Calculated properties

r2SCAN's bands fitted to HSE06's (with spin-orbit coupling) run on ordered TlSe0.5S0.5 in P4/mbm, temperature: 300, bands: hse06, carriers: electrons, doping: 19 finished: HSE06+SOC band gap of the bands used = 0.81 eV
Boltzmann equation in r2SCAN+U, with K's mass set to 23 run on KCuO2 in Cmcm, temperature: 300, mass of: K, mass: 23.0 finished: relative coherence contribution to the lattice thermal conductivity at 300 K (BTE, r2SCAN+U, mass of one element modified) = 4.34 %, four-phonon scattering fraction for heat-carrying phonons at 300 K (BTE, r2SCAN+U, one element's mass changed) = 16.7 %, mean free path above which phonons carry half of the heat at 300 K (Boltzmann transport equation, r²SCAN+U, altered mass for one element) = 10.7 nm, a-axis lattice thermal conductivity at 300 K (BTE, r2SCAN+U, atomic mass of one element modified) = 2.26 W m-1 K-1, lattice thermal conductivity along the b axis at 300 K (BTE, r2SCAN+U) with the atomic mass of one element modified = 3.55 W m-1 K-1, κ_ph ∥ c (300 K, phonon BTE, r2SCAN+U, mass of one atomic species changed) = 15.14 W m-1 K-1